Simulation summary

crystal  system  method  remark  result
an N dangling bond (backed by three Ga) near the interface of Al2SiO5 on GaN(0001)  1.0 Å into the GaN from interface 2, the N face, (000-1), of GaN against Al2SiO5, total charge 0, reaction: N-H + H′2 → N-H′ + HH′  r2SCAN  one path at one site in one model; not checked against measurements  energy of the initial state relative to the neutral passivated site alone and H2 in the gas 0.14 eV; energy of the transition state relative to the neutral passivated site alone and H2 in the gas 2.29 eV; energy of the final state relative to the neutral passivated site alone and H2 in the gas 0.14 eV
an As dangling bond (backed by two Ga and one Al) near the interface of Al2O3 on As-terminated GaAs(001)  1.0 Å into the GaAs from interface 2, the lower As-terminated (001) face of GaAs against Al2O3, total charge 0, reaction: As-H + H′2 → As-H′ + HH′  HSE06  one path at one site in one model; not checked against measurements  energy of the initial state relative to the neutral passivated site alone and H2 in the gas 0.40 eV; energy of the final state relative to the neutral passivated site alone and H2 in the gas 0.22 eV
near-interface N dangling bond back-bonded to two Si for Si₃N₄ on polar Al₀.₂₅Ga₀.₇₅N faces  4.8 Å into the amorphous Si3N4 from interface 2, the N face, (000-1), of Al0.25Ga0.75N against Si3N4, total charge 0, reaction: N-H + H′2 → N-H′ + HH′  r²SCAN+rVV10  one path at one site in one model; not checked against measurements  energy of the initial state relative to the neutral passivated site alone and H2 in the gas 0.49 eV; energy of the final state relative to the neutral passivated site alone and H2 in the gas 0.49 eV
Hf2=O• dangling bond near the a-HfO₂/1L MoS₂ interface  1.2 Å into the amorphous HfO2 from interface 1, total charge 0, reaction: O-H + H′2 → O-H′ + HH′  r²SCAN+rVV10  one path at one site in one model; not checked against measurements  energy of the initial state relative to the neutral passivated site alone and H2 in the gas -0.03 eV; energy of the transition state relative to the neutral passivated site alone and H2 in the gas 1.11 eV; energy of the final state relative to the neutral passivated site alone and H2 in the gas -0.03 eV